First-principles data

- Na3SrBiO5 (C2/m): r2SCAN+rVV10 calculated band gap 1.9 eV
- AcW4Mo2N9 (#8): DFT-r2SCAN volume 13 Å³/atom
- AlSiCN (#31): DFT-r2SCAN shear modulus 163 GPa, Young's modulus 391 GPa
- Na3O(OH) (Pnma): DFT-HSE06 calculated band gap 3.1 eV
- KSbS2 (C2/c): DFT-PBEsol volume 29 Å³/atom
- B7O2N5F2 (#11): r2SCAN+rVV10 bulk modulus 52 GPa
- CuPS (#62): DFT-r2SCAN surface energy of the lowest termination of the easiest face 0.47 J/m², work function of the lowest termination of the easiest face 4.39 eV
- Ba2PdAs (#11), (001) slab: DFT-r2SCAN surface energy 0.2 J/m2
- orpiment (As2S3): G0W0 with spin-orbit coupling calculated band gap 3.0 eV [experiment: band gap = 2.5 eV (monoclinic)]
- Zr7Co4As8 (#216), (310) slab, no spin: DFT-r2SCAN ionization potential 4.0 eV
- GeAs2O7 (#5): r2SCAN+rVV10 shear modulus 61 GPa, Young's modulus 155 GPa
- Nd2TbTaN4 (#15), (20-1) slab: DFT-r2SCAN adsorption energy of whole NH3 in r2SCAN -0.70 eV
- Zr6AuSn2 (#189), pair: Au Sn: PET-MAD, in a cluster expansion on structures that the potential relaxed and DFT didn't (remark: or higher) temperature of full disorder by a learned potential's cluster expansion 4000 K
- Hf2Ta4Rh5Ir2Sb7 (#5): MS2 density 11.52 g/cm³
- ScAlO3 (#194): DFT-r2SCAN density 3.85 g/cm³, energy above competing phases 24 meV/atom, cohesive energy 6.79 eV/atom [experiment: ScAlO3 (perovskite, Pnma): density = 4.28 g/cm³]
- Li2GaAlTe2Se2 (#7), (010) slab, against: water: band alignment (HSE06, as a correction to r2SCAN+rVV10) margin for making hydrogen at pH 7 by HSE06 0.65 eV, margin for making oxygen at pH 7 by HSE06 0.97 eV, limiting margin for splitting neutral water by HSE06 at the most stable face 0.65 eV
- ordered Ba0.8Sr0.2O (#87): an optimally tuned hybrid (PBE-based, with a spin-orbit correction) calculated excess of the least direct gap over the band gap, by the optimally tuned hybrid 0.00 eV
- La3BeAlO7 (#173): DFT-HSE06 calculated least direct gap 6.10 eV
- PuBN2 (#167): DFT-r2SCAN largest atomic moment 4.47 μB, magnetisation 1.22 T
- CrB (#62): DFT-r2SCAN formation energy -0.4 eV/atom [experiment: CrB (orthorhombic, Cmcm): formation enthalpy = -0.391 eV/atom]
- BiS3Cl3 (P-3): DFT-r2SCAN formation energy -0.6 eV/atom
- Na3GaP2 (Ibam): DFT-r2SCAN bulk modulus 27 GPa
- Ca2Hg2N (#166), neutral N vacancy (VN): r2SCAN+rVV10 change of the net moment by a vacancy 0.00 μB
- Ca2YAgHg2O6 (P21/m): r2SCAN+rVV10 density 6.60 g/cm³, cohesive energy 4.67 eV/atom
- Na2CuIn3Hf3S12 (P-1), (001) surface, slab: large: the study of adsorption in HSE06+D4 (starting from r2SCAN+rVV10's structures) adsorption energy of CO by HSE06+D4 -0.96 eV
- Cs2S6O19 (#2): r2SCAN+rVV10 mean surface energy of the equilibrium shape 0.16 J/m², share of the equilibrium shape on its main form of face 25 %, flatness of the equilibrium shape 1.09, elongation of the equilibrium shape 1.32, sphericity of the equilibrium shape 0.86, formation energy of a 5 nm particle -1.439 eV per atom
- Sr2Ca3V3O13 (#147): r2SCAN+U bulk modulus 80 GPa
- TiRe4Si5 (#65): DFT-r2SCAN shear modulus 179 GPa, Young's modulus 436 GPa
- TiTaO4 (#109): DFT-r2SCAN density 7.16 g/cm³, energy above competing phases -10 meV/atom, cohesive energy 7.15 eV/atom
- CsSr7Cu4(AsO4)7(SO4) (Pm): r2SCAN+U density 4.17 g/cm³
- Zn4Be6Ge3Si7N20 (#4): DFT-HSE06 volume 9 Å³/atom
- TiW2N4 (P-3m1): DFT-r2SCAN formation energy -0.6 eV/atom